N dangling bond plus added F (two Si back-bonds) near the Si3N4/Al0.25Ga0.75N polar-face interfaces, 3.3 Å into the a-Si3N4 layer from interface 1 with the (0001) metal face of Al0.25Ga0.75N
functional: HISS
remark: one site in one model; a lower structure may be missing; the passivant doesn't stay bonded at the defect; the defect moves or rebonds away from this site; a nearby site is lower; a lower state of another sort isn't counted; the same calculation in HSE06 missed its lab check
Fermi level position above the Al0.25Ga0.75N VBM where the stable charge state changes between 0 and -1: 1.72 eV

the aqueous cleavage of the Si-N bond of Si(NH2)2F-N(SiH3)2 (a cluster model of silicon nitride) by H3PO4 with H3O⁺, 3 further explicit waters, etchant at 1 mol/L, its parts already together, associative path
functional: ωB97M-V/SMD//B3LYP-D4
remark: this method missed its lab check
Gibbs free energy of the fifth transition state (2 H transfers) relative to the separated reactants at 25 °C: -56.1 kJ/mol
G_rel of the 5th intermediate (adduct, T = 25 °C, referenced to separated reactants): -93.9 kJ/mol
ΔG(isolated reactants → TS6) at 25 °C with the Si-N bond breaking in TS6: -73.0 kJ/mol
ΔG_PC relative to isolated reactants (T = 25 °C): -94.6 kJ/mol

gallium antimonide, bromine atom occupying an antimony lattice site, under the most favourable growth conditions for the dopant, Δμ_Br = -1.26 eV and Δμ_Sb = -0.42 eV relative to the elemental phases
functional: r²SCAN+rVV10 with HSE06 band edges
remark: an unsure finite-size correction; not converged with the cell's size; not checked against measurements
defect formation energy at the valence band maximum (q = 0): 2.35 eV

amorphous gallium zinc oxide with an atomic Ga:Zn ratio of 1:2, O atom (bonded to 4 Zn; 3.33 Å from the defect) at an O vacancy with one H 3.9 Å away (charge -1; as H on metal; the missing O was bonded to 4 Zn; the metals nearest to the vacant site are Zn at 1.6 Å, Zn at 1.8 Å, Zn at 1.9 Å, Zn at 2.1 Å and Zn at 2.9 Å)
functional: DFT (r2SCAN)
remark: not checked against measurements; a learned potential made the glass; it may ionize in a larger cell; metals trap two of the electrons, and in HSE06 such forms are almost never as stable as charge +1; without the cell's charged background, about 0.2 eV higher per unit of positive charge; with the core hole its sign may differ
initial-state contribution to the O 1s binding energy shift from the average over O atoms in the defect-free film: -0.21 eV
O 1s binding energy shift in the initial-state approximation, relative to the same atom without the defect: -0.11 eV

IrO2 (P42/mnm), Ca migration by the vacancy mechanism, on Ir's site, paired with a vacancy of Ir
functional: optB86b-vdW on r²SCAN geometries
remark: not checked against measurements; a structure wasn't relaxed in its final electronic state
vacancy–solute binding energy, positive for attraction: 0.08 eV

pentatitanium trisilicide (P63/mcm), bismuth atom occupying a silicon lattice site
functional: DFT (r2SCAN)
remark: not checked against measurements
defect formation energy of dissolved Bi, chemical potentials fixed by bulk Bi and bulk Si: 2.27 eV

missing arsenic atom near the interface of Al0.25Ga0.75As coherently grown on GaAs(001), depth 6.4 Å in GaAs from interface 1, 4 Ga nearest neighbours
functional: hybrid DFT (HSE06)
remark: one site in one model
spin-only total magnetic moment of the supercell, charge state -1: 0.00 Bohr magnetons
R_min(Ga-Ga) across the vacancy (charge -1): 2.79 Å

N on O's site with added H near the interface of amorphous Al2O3 on amorphous InGaZnO4, 2.7 Å into the amorphous Al2O3 from interface 1
functional: hybrid DFT (HSE06)
remark: one site in one model; this method missed its lab check
Fermi contact coupling of 14N at the atom carrying the most spin, charge state +1: 28.1 MHz

clean AlN(10-10) surface, etch step CCl4(g) → CCl3 (on 2 Al) + Cl (on 1 Al), where the CCl3 is held only through its Cl, with no bond from its C to the surface (CCl4 breaking its C-Cl bond), periodic slab with a lateral area of 0.93 nm²
functional: HSE06-D3(BJ)//r²SCAN+rVV10
remark: a far lower form of the product probably exists
calculated E_gap (thin slab, incl. surface states, products adsorbed): 1.92 eV

YAG (YAG) (Ia-3d), palladium atom occupying an yttrium lattice site
functional: DFT (r2SCAN)
palladium Bader net charge at a total defect charge of +2: 1.43 e
palladium Bader net charge at a total defect charge of 0: 1.24 e
palladium Bader net charge at a total defect charge of -2: 0.55 e
palladium Bader net charge at a total defect charge of -3: 0.02 e

sinoite (disilicon dinitride oxide), boron atom occupying a silicon lattice site paired with a phosphorus atom occupying a silicon lattice site, charge -1, spin 1/2, about C1 symmetry, nucleus: Si with 1 O at 1.63 Å and 3 N at 1.71 to 1.74 Å, 3.16 Å from the atom with the most spin
functional: PBEsol on HSE06 geometries
remark: this charge is never the stable one; the isotropic part lacks core polarization
isotropic ²⁹Si hyperfine parameter A_iso: -69.5 MHz
²⁹Si anisotropic hyperfine parameter b (with A∥ = a + 2b): -3.63 MHz

ScAl7N8 (Cm), cerium atom occupying a scandium lattice site, ordered alloy
functional: hybrid DFT (HSE06)
remark: a charge may not be stable; a further charge may be stable; not checked against measurements
maximum stable charge state, q_max: 1 e